Simulation summary

Crystal, Symmetry, Case, Functional, Remark, Result
zinc-blende aluminium arsenide, -, Si–vacancy defect pair (Si_Al–V_As), HSE06 hybrid DFT, Si_Al–v_As(-2) can rearrange into a lower defect; Si_Al–v_As can rearrange into a lower defect; at or just beyond a band edge in HSE06, (-1/-2) charge transition level above the VBM 2.14 eV; (-1/-2) charge transition level below the CBM -0.04 eV
AgMn4O8, I4/m, -, r2SCAN meta-GGA, -, net magnetic moment μ 0.00 μB/atom
wurtzite GaN, P63mc, P on N's site next to a vacancy of Ga, HSE06 hybrid DFT, P_N–v_Ga can rearrange into a lower defect; shallow levels aren't counted, min. stable charge state -3 e
BiNbO₄ (bismuth orthoniobate), P1̄, "N on the O site, crystallographic site 2i, (x, y, z) = (0.42, 0.45, 0.23)", HSE06 hybrid DFT, -, (+3/+2) charge transition level above the VBM 0.62 eV; (+3/+2) charge transition level below the CBM 3.22 eV